Calculated properties

## monoclinic HfO2, defect pair of a substitutional Ba impurity at the Hf site and a substitutional Sn impurity at the Hf site, charge -1, spin 1/2, about C1 symmetry, nucleus: O with 1 Sn at 1.99 Å, 1 O at 2.04 Å, 2 Hf at 2.08 to 2.85 Å and 1 Ba at 2.48 Å, 2.04 Å from the atom with the most spin
hybrid DFT (HSE06) results
¹⁷O hyperfine coupling (Axx + Ayy + Azz)/3: -72.0 MHz
anisotropic part b of the ¹⁷O hyperfine interaction (A∥ = a_iso + 2b): -71.6 MHz
oxygen-17 quadrupole coupling constant (QCC): 5.92 MHz
EFG asymmetry (Vxx − Vyy)/Vzz: 0.56
Voronoi spin population of the atom: 0.424 electrons
s-orbital spin population in the atom's PAW sphere: 0.012 electrons

## α-Al2O3 [R-3c], Mg on Al's site next to N on O's site, charge +3, spin 1/2, about C1 symmetry, nucleus: O with 1 N at 1.34 Å and 2 Al at 1.90 to 2.10 Å, 1.34 Å from the atom with the most spin
r2SCAN on HSE06 geometries results
remark: in a test radical the isotropic part was over 25% off the all-electron value
¹⁷O hyperfine coupling (Axx + Ayy + Azz)/3: -24.7 MHz
anisotropic part b of the ¹⁷O hyperfine interaction (A∥ = a_iso + 2b): -29.8 MHz